Computed values

Calculations on Cu diffusion along the coincidence interface of Ru(0001) with Ta-terminated WC-type TaN(0001) (16:13 surface unit cells, twist angle 13.9°, in-plane strain in TaN of 2.2% and 2.2%) with DFT-PBEsol (remark: the same calculation in r2SCAN missed its lab check; an idealized interface; metastable, as the host can rebuild around the defect) yield an energy difference between the substitutional Cu–vacancy pair on Ru sites and the most stable state of Cu there of 1.60 eV.